crystal, space group, case, method, remark, result
ordered Sb2Se0.5Te2.5 (100) surface, Imm2, 8.7 Å slab, HSE06, -, density of states within about 0.2 eV of the Fermi level 0.289 states/eV per atom
TiHf4NbC6, P3m1, "Nb_Ti^0, 48-site supercell", r2SCAN+SOC, -, density of states within about 0.4 eV of the Fermi level 0.192 states/eV per atom
gamma-CuMoO4, P-1, -, r2SCAN, -, formation energy -1.6 eV/atom
Sc4CSn2 (001) surface, I4/mmm, 7.4 Å slab, r2SCAN+D3(BJ)-ATM, -, electron affinity 3.5 eV
Ta2Se, P4/nmm, "Ge_Ta (13-fold site), 6.25% Ge doping", HISS, -, density of states within about 0.4 eV of the Fermi level 0.377 states/eV per atom
HfCo4Al3, P4/mmm, "V_Al^0 (site 3 of 3), 32-site supercell", PBEsol, -, mean outward shift of the defect site's first shell of neighbours 0.001 Å; largest shift of a host atom 0.062 Å
CaLaCo4Ge4, P4/mmm, "(101) surface, 14.8 Å film", r2SCAN, -, density of states within about 0.2 eV of the Fermi level 0.536 states/eV per atom
Sc3Ru2Ir (110) surface, P4/mmm, 4.5 Å slab, PBEsol, -, surface energy 2.0 J/m2
TiTaMo2, P4mm, -, LDA, doubtful: it includes the strain energy of another functional's geometry, formation energy -0.1 eV/atom
HfNi2Si2, I4/mmm, -, HSE12, -, density of states within about 0.4 eV of the Fermi level 0.320 states/eV per atom
ZrW2O8, -, "N_O (1-fold site) in a sheet, substituted fraction x = 1/24", HSE12s, doubtful: the cell isn't fully relaxed, electron affinity 6.5 eV
antiperovskite Sr3GeO, Pnma, "Cl_O, substituted fraction x = 1/8", r2SCAN+D3(BJ)-ATM, -, substitution energy 3.4 eV
Sc3Ni8In, R3m, "Mg_In, substituted fraction x = 1/4", HSE06, doubtful: it includes the strain energy of another functional's geometry, substitution energy 0.2 eV
wurtzite MnTe (11-20) surface, P63mc, 8.9 Å slab, HSE06, not the ground state, magnetic moment 2.5 μB/atom
Sr2Bi2O2Te3 (010) surface, C2/m, 4.2 Å slab, PBEsol, -, computed band gap 1.7 eV
Cr2Cu2SbS6, C2/m, -, MACE-MPA-0 (machine-learned potential), -, volume 21 Å³/atom
full-Heusler HfNi2Sn, Fm-3m, -, TM, doubtful: it includes the strain energy of another functional's geometry, formation energy -0.6 eV/atom
Cd5ZnS3Se3, P3m1, "S_Se^0 (site 3 of 3), 36-atom supercell, referenced to the pure elements", LDA, doubtful: it includes the strain energy of another functional's geometry, formation energy -0.2 eV
Rh5InAl4, P4/mmm, -, PBEsol, -, density of states within about 0.4 eV of the Fermi level 0.260 states/eV per atom
D019 MoIr3, -, "Sb_Mo, substituted fraction x = 1/6", LDA, doubtful: it includes the strain energy of another functional's geometry, substitution energy 1.9 eV
TaCu2 (11-20) surface, P6/mmm, 10.5 Å slab, vdW-DF3-opt1, -, work function 5.2 eV
HfGaS, P4/nmm, -, PBEsol, -, density of states within about 0.4 eV of the Fermi level 0.365 states/eV per atom
K2BaCuN6O12, Fmmm, -, HSE06, -, computed widest gap near the Fermi level 2.710 eV; computed gap between filled and empty levels 2.710 eV; largest spin moment on one atom 0.669 μB
LiSnAs, R-3m, "Sn_As^0, 24-atom supercell, referenced to the pure elements", TPSS, doubtful, formation energy 1.1 eV